r2SCAN+rVV10 run on α-cristobalite SiO2(101) surface with 4.9 single silanol groups/nm², reaction O-H* + GeMe4 → O-GeMe3* + CH4 (first ligand exchange), calculated in a cell of 1.63 square nanometers (remark: charges from the smooth valence density) finished: net charge on the reacting O atom from Bader analysis of the transition state = -1.53 e, net charge on the reacting H atom from Bader analysis of the transition state = 0.21 e, net charge on the reacting Ge atom from Bader analysis of the transition state = 1.59 e, net charge on the reacting C atom from Bader analysis of the transition state = -0.23 e